- orthorhombic Sn2AgMg2 (Cmmm, orthorhombic): r2SCAN reflectance trough wavelength 440 nm, reflectivity at the dip wavelength 78 %
- rhombohedral CdCaAsH (R-3m, rhombohedral): r2SCAN principal component of the electric field gradient at the cadmium site -0.35 ×10²¹ V/m², asymmetry parameter η of the Cd EFG tensor 0.00, principal component of the electric field gradient at the arsenic site -8.28 ×10²¹ V/m², asymmetry parameter η of the As EFG tensor 0.00, As quadrupolar coupling constant CQ (absolute value) 62.3 MHz, highest-frequency As NQR line 31.1 MHz
- rhombohedral hafnium(IV) telluride (HfTe2) (R-3m, rhombohedral): r²SCAN+rVV10 ε″ (interband, 3 eV) 3.8, ε″ (interband, 5 eV) 9.5
- monoclinic Al3V4Sc2C3 (C2/c, monoclinic): r2SCAN average net Bader charge per Sc atom 1.60 e, average net Bader charge per V atom 1.07 e, average net Bader charge per Al atom -0.64 e, average net Bader charge per C atom -1.86 e
- orthorhombic Ru4TiZr3 (Pmmm, orthorhombic): r2SCAN N(EF) 0.25 per eV per atom
- rhombohedral IrRh2MgO6 (R3, rhombohedral): r2SCAN electron effective mass m* 35.00 m₀
- LiCdGaF6 (P-31c): r²SCAN+SOC hole-band spin splitting 0.00 meV, linear spin-splitting coefficient for holes 0.00 eV Å, conduction-band spin splitting 0.00 meV, conduction-band spin-splitting constant α 0.00 eV Å
- orthorhombic PbHgCs2 (Cmcm, orthorhombic): r²SCAN shifted to the HSE06 gap RI (long-wavelength limit) 3.53, electronic dielectric constant 12.5, index of refraction n for 589 nm light 2.33, Δn(λ → ∞) 0.916, double refraction for 589 nm light 0.606, optical absorption edge at 1 μm⁻¹ (direct transitions only) 0.75 eV
- orthorhombic SnCoY (Pnma, orthorhombic): r2SCAN net magnetization 0.00 μB/atom
- orthorhombic Nb4PTe4 (Pbam, orthorhombic): r²SCAN+rVV10 volume per atom 26.1 Å³/atom
- cubic Al3Ta3B (Fd-3m, cubic): r2SCAN heat of formation -0.41 eV atom⁻¹
- Mg6RhAg (I4/mmm): r2SCAN 4d-projected electron count per Rh site in the occupied bands 9.0, band center ε_4d − EF of occupied Rh states -2.02 eV, 4d-projected electron count per Ag site in the occupied bands 9.9, band center ε_4d − EF of occupied Ag states -5.62 eV
- orthorhombic Fe4NbB2 (Cmmm, orthorhombic): r2SCAN smallest boron–boron separation d_min 1.73 Å, nearest-neighbour Fe–B distance 2.14 Å, nearest-neighbour Nb–B distance 2.52 Å
- tetragonal Sn5AgSr2 (I4mm, tetragonal), Sn-119 Mossbauer data: r2SCAN mean isomer shift δ with respect to CaSnO3 or SnO2 2.43 mm/s
- orthorhombic Pb4NaRb3 (Cmcm, orthorhombic): r2SCAN hull distance 0.0 meV per atom, E_coh per atom 2.18 eV atom⁻¹, ρ_calc 5.49 g/cc, E_form (SOC) -0.380 eV atom⁻¹
- cubic HfFe2Sb (Fm-3m, cubic): r2SCAN reflectance at 450 nm 44 %, reflectance at 550 nm 42 %, reflectance at 633 nm 42 %, reflectance at 650 nm 42 %
- CuMn5Se8 (F-43m): r²SCAN+SOC orbital magnetic moment of copper with spins along the a axis 0.009 μ_B
- rhombohedral In2Mg2LaSr2 (R-3m, rhombohedral): r2SCAN volume per atom 35.3 Å³/atom
- Mg3Ni2Zn (Fd-3m): r2SCAN reflectance trough wavelength 430 nm, reflectivity at the dip wavelength 58 %
- tetragonal Bi2AuLa (I4/mmm, tetragonal): r²SCAN+rVV10 CIELAB lightness 82, color coordinate a* -1, yellowness (b*) 1, C* value in CIELAB color space 1
- tetragonal MnRu2Ge (P4/mmm, tetragonal): r2SCAN ε″ (interband, 3 eV) 20, ε″ (interband, 5 eV) 10
- tetragonal Fe5V4Ta (P4/mmm, tetragonal): r2SCAN 11 component of the elastic stiffness tensor in Voigt notation 237 GPa, 12 component of the elastic stiffness tensor in Voigt notation 63.0 GPa, 13 component of the elastic stiffness tensor in Voigt notation 78.4 GPa, 33 component of the elastic stiffness tensor in Voigt notation 231 GPa, 44 component of the elastic stiffness tensor in Voigt notation 91.1 GPa, 66 component of the elastic stiffness tensor in Voigt notation 84.8 GPa
- LaPdPtGa (P-6m2): r2SCAN 5d-projected electron count per La site in the occupied bands 2.0, band center ε_5d − EF of occupied La states -2.81 eV, 4f-projected electron count per La site in the occupied bands 0.2, band center ε_4f − EF of occupied La states -2.42 eV, 4d-projected electron count per Pd site in the occupied bands 9.3, band center ε_4d − EF of occupied Pd states -3.34 eV
- triclinic Hg2CuCaF8 (P-1, triclinic): r²SCAN+U heat of formation -2.32 eV atom⁻¹